TiAl7 (Fm-3m) by hybrid DFT (HSE06) -> mean density of states in a window of roughly ±0.2 eV centred on E_F 0.536 states/eV per atom